{"formula": "reaction Cu(dmap)* → Cu* + dmap* on Cu(111)", "case": "dmap: 1-dimethylamino-2-propoxide", "xc": "optB88-vdW//rev-vdW-DF2", "remark": "the same calculation in rev-vdW-DF2 missed its lab check", "activation barrier from the adsorbed reactant [eV]": 0.57}